| Formula | Case | Theory | Remark | Result |
|---|---|---|---|---|
| Al-doped rutile TiO$_2$ with 2 Al replacing Ti and 1 O vacancy per 8 formula units | epitaxial (100) film at a biaxial strain of +1%, most stable of the arrangements tested, P1 structure, in the ideal rutile frame | PBEsol on r²SCAN+rVV10 geometries | this method missed its lab check | clamped-ion permittivity ε$_∞$,a 5.51; ε$_∞$ along b 5.63; optical permittivity ε$_∞$ along c 6.51 |
| non-crystalline Ga-Zn oxide of metal composition Ga:Zn = 2:1 | O atom (bonded to 2 Ga and 1 Zn; 2.64 Å from the defect) at an O vacancy holding one H (charge +1; as H on metal; the missing O was bonded to 3 Ga; nearest metals Ga at 1.9 Å, Ga at 2.4 Å, Ga at 2.6 Å, Ga at 3.0 Å and Zn at 3.3 Å) | r2SCAN | such values missed their lab check; a learned potential made the glass; includes a lasting rearrangement of the glass | ¹⁷O C_Q 4.82 MHz; EFG tensor asymmetry 0.52 |